First-principles data

Task: estimate the DFT (r2SCAN) result for Pt_{Ti} in hexagonal AlTi2C (space group P63/mmc, #194).
Answer: partial charge on platinum from Bader analysis -1.47 e, μ(Pt) 0 μB, relaxation volume -4.8 Å^3, shortest platinum-carbon distance 2.26 Å and shortest platinum-aluminum distance 2.70 Å

Task: estimate the r2SCAN+rVV10 on rescaled r2SCAN geometries result for Ar trapped at a vacancy of Os in OsAl (space group Pm-3m) (Ar next to 8 Al and 6 Os, including the vacancy's formation, Ar taken from Ar gas, removed Os referred to the pure element) (remark: not checked against measurements).
Answer: solution energy without ZPE correction 7.39 eV and impurity solution energy after r2SCAN zero-point correction 7.42 eV

Q: What does hybrid DFT (HSE06) give for Hf_{Al}–Va_{Al} in corundum (Al2O3) (charge -1, spin 1/2, about C1 symmetry, nucleus: O with 3 Al at 1.87 to 1.99 Å, with the most spin)?
A: The smallest-magnitude principal value of the ¹⁷O hyperfine tensor is 70.7 MHz, the intermediate-magnitude principal value of the ¹⁷O hyperfine tensor is 70.8 MHz, the largest-magnitude principal value of the ¹⁷O hyperfine tensor is -302 MHz and the core correction A1c to the ¹⁷O Fermi-contact hyperfine coupling is 104 MHz.

Q: What does PBEsol on r2SCAN+rVV10 geometries give for a free-standing (010) film of 8 cation layers cut from polar orthorhombic (Pca21) Hf0.5Zr0.5O2 (polar axis c, Hf and Zr in alternate planes, with 2 H2O taken up on each face per 27 Å² cell) (remark: not checked against measurements)?
A: The E_form from bulk monoclinic P21/c and free molecular H2O at 0 K is 16.4 meV per cation.